Calculated properties

At the r2SCAN level, Na substituting for Sr in Sr6TaO8 (Fm-3m) (1 in 12) shows a DOS within ~0.4 eV of E_F of 0.207 states/eV per atom. According to WC, Sr7CaMg2Zn6 (Fmm2) has a DOS within ~0.4 eV of E_F of 0.724 states/eV per atom. At the PBEsol level, a neutral V_Ni center (4-fold site) in Ca2Ni3GaGe4 (P-4m2) (30-site supercell) shows a DOS within ~0.4 eV of E_F of 0.431 states/eV per atom. At the r2SCAN level, a neutral Ca vacancy (next to 12 Al, 1 Ca and 3 La) in Ca3LaAl8 (R3m) (48-atom cell, from the pure elements) shows an E_form of 1.88 eV. According to LDA, a Hg_Al center in ordered Sc0.5Al0.5N (Pmc2_1) (substitution level 1/8) (remark: doubtful: the moment doesn't fit the electron count, so bands are partly filled on this k-mesh) has a cell spin magnetic moment of 0.652 Bohr magnetons and a maximum local spin moment of 0.134 Bohr magnetons. At the HISS level, InBiO4 (Cmmm) shows a computed band gap E_g of 1.65 eV. According to DD-PBE0, a neutral V_F center (site 3 of 3) in Cs3YF6 (P-1) (30-site supercell) (remark: doubtful: the result may have an error that comes from the set-up or the analysis) has a maximum local spin moment of 0.043 Bohr magnetons. According to HSE06, RbNa2TaSe4 (I-42m) has a computed lowest direct bandgap of 2.911 eV. At the PBEsol level, the SrCuRhSb2 (100) surface (P4/nmm) (9.1 Å thick layer) shows a DOS within ~0.2 eV of E_F of 0.488 states/eV per atom. At the HSEsol level, the MnBiSe2Br (001) surface (Pnma) (12.7 Å thick layer) (remark: not the ground state) shows a conduction band minimum below the vacuum level of 3.90 eV. At the r2SCAN level, a neutral Nb_Mo center in TiMo2NbC4 (P-1) (32-site supercell) shows a DOS within ~0.4 eV of E_F of 0.301 states/eV per atom. At the PBEsol level, a neutral As vacancy (site 1 of 3) in GaAl6P4As3 (R3m) (42-atom cell, from the pure elements) shows an E_form of 3.71 eV. Experiment gives undoped CaO (Fm-3m) a band gap of 6.9 eV (direct, from optical data). At the HSE06 level, a Si_O center in rock-salt CaO (substitution level 1/16) (remark: doubtful) shows a computed maximum bandgap in the neighbourhood of the Fermi energy of 1.502 eV. At the MS1 level, UReB4 (Cmmm) shows a DOS within ~0.4 eV of E_F of 0.694 states/eV per atom. At the PBEsol+DMFT level, Li6CuB4O10 (P1) shows a maximum long-time d-shell magnetic moment in the paramagnetic phase of 0.844 Bohr magnetons and a largest instantaneous d-electron local moment of 0.932 Bohr magnetons. At the PBEsol level, a (10-10) film of Sc3RhAl3Sn2 (with a thickness of about 12 Å, orientation given in the ordered crystal's own axes) shows a lattice constant a of 4.113 angstrom, a lattice constant b of 6.937 angstrom, a mean nearest-neighbour distance of 2.674 angstrom and a vertical distance between the top and bottom atoms of 10.37 angstrom. At the r2SCAN level, a Ti_Sb center in famatinite Cu3SbS4 (I-42m) (substitution level 1/4) shows a lattice constant a of 5.345 angstrom, a c-axis lattice parameter of 10.68 angstrom, an average of the 4 shortest interatomic distances from the doping site of 2.304 angstrom and a lattice volume change on a per-atom basis of -1.545 %. At the SOGGA11 level, a neutral V_Cd center (site 4 of 4) in Cd4Hg2S3Se3 (Pmm2) (24-site supercell, all Δμ = 0 relative to the elemental phases) shows an E_form of 3.65 eV. According to PBEsol+SOC, a C_O center in ilmenite-type ZnTiO3 (R-3) (substitution level 1/24) has a cell spin magnetic moment of 1.999 Bohr magnetons, a maximum local spin moment of 0.672 Bohr magnetons and a magnitude of the largest atomic orbital magnetic moment of 0.002 Bohr magnetons. According to r2SCAN, the (100) surface of CsCdInP2 (C2/m) (20.5 Å film) has a conduction band minimum below the vacuum level of 2.68 eV. At the r²SCAN+rVV10 level, a Se_O center (next to 1 Fe and 1 Ti) in SrBiFeTiO6 (R3) (substitution level 1/24) (remark: not the ground state) shows a cell spin magnetic moment of 20 Bohr magnetons and a maximum local spin moment of 3.897 Bohr magnetons. According to PBEsol, a neutral V_Si center (9-fold site) in Zr3Ru2Si4 (C2/m) (27-site supercell, all Δμ = 0 relative to the elemental phases) has an E_form of 3.45 eV. At the r2SCAN level, a neutral V_Ga center (site 1 of 3) in InGa3AlN5 (R3m) (40-site supercell, all Δμ = 0 relative to the elemental phases) shows an E_form of 6.93 eV. At the PBEsol level, the Ta3Mo (100) surface (Pmma) (11.5 Å thick layer) shows a computed band gap E_g of 0.00 eV. At the HSE06 level, the Hf3NbN4 (11-20) surface (R-3m) (7.9 Å thick layer) (remark: doubtful: it includes the strain energy of another functional's geometry) shows an E_surf of 2.77 J/m². According to r2SCAN, Y4Bi2AsTe (P2/m) has a volume per atom of 29.2 A^3/atom. At the SOGGA level, Ba5ZnIn2 (Pbam) shows a DOS within ~0.4 eV of E_F of 1.014 states/eV per atom. According to r²SCAN+rVV10, CrNi6Sb (P4/mmm) (remark: doubtful: the run may have ended in a false, metastable or unconverged electronic or spin state) has a DOS within ~0.4 eV of E_F of 0.932 states/eV per atom and a spin polarisation near the Fermi level of 14.30 %. According to r²SCAN+D3(BJ), a sheet of NbTeI3 (P2/c) (1-layer slab) has an effective mass of electrons of 1.04 m_0. According to rev-vdW-DF2, Ti2Cl3Br3 (P-62m) (remark: doubtful: the average over energy may be far from the value at the Fermi level itself, and can even change the other way) has a DOS within ~0.4 eV of E_F of 0.891 states/eV per atom. At the r2SCAN level, a Si_P center in KPO2F2 (Pnma) (substitution level 1/4) shows a cell spin magnetic moment of 1 Bohr magnetons and a maximum local spin moment of 0.414 Bohr magnetons. According to HSE06, the Ag4In (0001) surface (R-3m) (11.7 Å thick layer) (remark: doubtful: it includes the strain energy of another functional's geometry) has an E_surf of 0.84 J/m².